First-principles data

compound	space group	system	theory	result	experiment
chalcopyrite CuGaTe2	-	Sn_{Te} defect, 1/16 substitution	r²SCAN	unit cell dimension a 6.016 angstrom; c 12.09 angstrom; average distance from the dopant site to its 4 nearest neighbors 2.616 angstrom; lattice volume change on a per-atom basis 0.031 %	-
Cd5B3O9F	Cm	-	GGA-PBEsol	unit cell dimension a 8.022 angstrom; lattice constant b 15.86 angstrom; c 3.423 angstrom	-
Au4InSb	P2/c	Ni substituting for Au (site 1 of 2), 1 in 16	GGA-PBEsol	unit cell dimension a 7.056 angstrom; lattice constant b 6.459 angstrom; c 5.503 angstrom; average distance from the dopant site to its 9 nearest neighbors 2.755 angstrom; lattice volume change on a per-atom basis -1.839 %	-
Ga2SiS	I-42d	-	HSE	unit cell dimension a 5.552 angstrom; c 11.27 angstrom; D_calc 3.816 g cm⁻³; ⟨dNN⟩ 2.400 angstrom; shortest nearest-neighbor distance 2.384 angstrom	-
ordered ZrI0.5Br2.5	Amm2	-	r2SCAN+D3(BJ)	unit cell dimension a 6.306 angstrom; lattice constant b 11.75 angstrom; c 7.070 angstrom	-
ordered ZnS0.25Se0.25Te0.5	R3m	Cl_{Se} defect (site 2 of 2), 1/6 substitution	r²SCAN	unit cell dimension a 4.150 angstrom; c 80.69 angstrom; average distance from the dopant site to its 4 nearest neighbors 2.635 angstrom; lattice volume change on a per-atom basis 1.248 %	-
Mg6InAl	P4/mmm	Sn substituting for Mg (next to 4 In and 8 Mg), 1 in 24	r²SCAN	unit cell dimension a 4.436 angstrom; c 8.776 angstrom; average distance from the dopant site to its 12 nearest neighbors 3.181 angstrom; lattice volume change on a per-atom basis 0.577 %	-
Ba4ScBi3O12	Im-3m	Fe_{Bi} defect, 1/6 substitution	r²SCAN	unit cell dimension a 8.459 angstrom; average distance from the dopant site to its 6 nearest neighbors 2.062 angstrom; lattice volume change on a per-atom basis -3.873 %	-
orthorhombic Bi2SiO5	Cmc21	Ti_{Bi} defect, 1/8 substitution	HSE	unit cell dimension a 15.38 angstrom; lattice constant b 5.505 angstrom; c 5.354 angstrom; average distance from the dopant site to its 6 nearest neighbors 2.206 angstrom; lattice volume change on a per-atom basis 0.570 %	-
IrAgBi2O8	P2/m	Te_{Bi} defect, 1/4 substitution	r²SCAN	unit cell dimension a 4.642 angstrom; lattice constant b 6.955 angstrom; c 4.813 angstrom; average distance from the dopant site to its 6 nearest neighbors 1.984 angstrom; lattice volume change on a per-atom basis -1.994 %	-
Ta2VO6	P-31m	-	r²SCAN	unit cell dimension a 5.215 angstrom; c 4.467 angstrom	-
Cr2AlC	R3m	-	GGA-PBEsol	unit cell dimension a 2.810 angstrom; c 18.95 angstrom; D_calc 5.495 g cm⁻³; ⟨dNN⟩ 2.114 angstrom; shortest nearest-neighbor distance 1.939 angstrom	Cr2AlC (P63/mmc): density 5.23 g/cm³ (theoretical (full) density)